CH3CH2CH3 adsorbed on Al-terminated NiAl(100) | detailed balance with unit sticking on optB88-vdW//rev-vdW-DF2 (remark: the same calculation in rev-vdW-DF2 missed its lab check on binding energies) | log10 of the desorption rate constant in s⁻¹ at 200 °C: 11.7 | log10 of the desorption rate constant in s⁻¹ at 300 °C: 12.1 | log10 of the desorption rate constant in s⁻¹ at 400 °C: 12.4
F adatom on Al-terminated Ni2Al3(10-11) | detailed balance with unit sticking on optB88-vdW//rev-vdW-DF2 (remark: the same calculation in rev-vdW-DF2 missed its lab check on binding energies) | log10 of the desorption rate constant in s⁻¹ at 200 °C: -48.9 | log10 of the desorption rate constant in s⁻¹ at 300 °C: -37.8 | log10 of the desorption rate constant in s⁻¹ at 400 °C: -30.0
CH3CH(CH3)NCCH2 adsorbed on Al/Cu-terminated η2-CuAl(001) (axes b < c < a) | detailed balance with unit sticking on RPBE//rev-vdW-DF2 (remark: the same calculation in rev-vdW-DF2 missed its lab check on binding energies) | log10 of the desorption rate constant in s⁻¹ at 200 °C: 3.9 | log10 of the desorption rate constant in s⁻¹ at 300 °C: 6.6 | log10 of the desorption rate constant in s⁻¹ at 400 °C: 8.5